{"formula": "ordered Ba₀.₅Sr₀.₅PtGe₃", "sg": "#38", "xc": "PET-OMat-S (machine-learned potential)", "ΔHf [eV/atom]": -0.6}
{"formula": "OsInOCl4", "sg": "C2/m", "xc": "HSE", "mean density of states in a window of roughly ±0.2 eV centred on EF [states/eV per atom]": 0.251}